Simulation summary

* thermal ALD of NiAl on Al-terminated NiAl(100) from Ni(CO)4, then Al(CH3)2Cl, then H2, doses: 10 Pa for 2 s then 100 Pa for 10 s then 100 Pa for 10 s, with 5 s purges: a mean-field microkinetic model on r2SCAN+rVV10//rev-vdW-DF2 (worse than guessing on published processes) (remark: this model missed its lab check; growth from the precursor alone may be false; the model has no sink for the precursor's carbon, so any that stays limits growth; saturation is unsure, as dense layers rebuild the surface; no growth of NiAl, with solid C favoured; that may be false, as this functional puts deposition too far uphill; the precursor alone deposits more if its residues can form a compound) net Al loading per cycle at T = 200 °C 0.022 atoms/nm², net Ni loading per cycle at T = 200 °C 0.011 atoms/nm²